Calculated properties

Q: What does ωB97M-V//ωB97X-D3(BJ) give for the gas-phase dissociative ionization e⁻ + Ru(allyl)Br → Ru(allyl)⁺ + Br + 2 e⁻ (remark: not checked against measurements)?
A: The thermochemical onset at 0 K is 9.98 eV.